First-principles data

the gas-phase reaction Ta(OH)2 → Ta(OH) + OH | ωB97M(2)//PBE0-D3(BJ) (remark: not checked against measurements; a ground state's spin is unsure; spin-orbit coupling is treated only roughly) | BDE at 298 K: 568.4 kJ mol⁻¹